Calculated properties

formula, symmetry, case, functional, bulk modulus [GPa], experimental value
Lu₂O₃, P4̄m2, -, DFT (PBEsol), 125, Lu2O3 (Ia-3): bulk modulus 139 GPa (293 K)
In₄PN₃, P4̄3m, -, DFT (PBE), 97, -
CdPb₂SSe₂, Immm, -, MACE-MPA-0 (machine-learned potential), 47, -
Cd, Fm3̄m, external pressure of 8 GPa, WC, 119, Cd (P63/mmc) at ambient pressure: bulk modulus 46.7 GPa (300 K)